Computed values

- bare Ru(0001) surface, surface Ru atom (bonded to H and 9 Ru; level with the adsorbate-free surface's top heavy atom) beside the adsorbed product of the step SiMe3* → SiMe2* + Me* (earlier: SiMe3(NMe2) dissociates at its bond to NMe2), coverage = 0.99/nm2: RPBE ΔSCF on r²SCAN+rVV10 geometries (remark: its lab check passed, but had no case like this; the product may have lower forms) core-level Ru 3d5/2 binding energy (from the Fermi level, calibrated to one measured line) 279.62 eV, core-level Ru 3d5/2 binding-energy shift (relative to the substrate's own line) -0.38 eV